Simulation summary

Calculations on an ordered monolayer of the phosphonic acid C12H27O3P (R-PO(OH)2 → RPO3H* + ½ H2, R = dodecyl) on Co(0001) (clean surface) (3.81 molecules per nm², 1 per cell) with BEEF-vdW on rev-vdW-DF2 geometries (remark: not checked against measurements; uncertain by about 0.2 μB) yield a change in the ferromagnetic slab's spin moment on coating of 0.1 μB per molecule.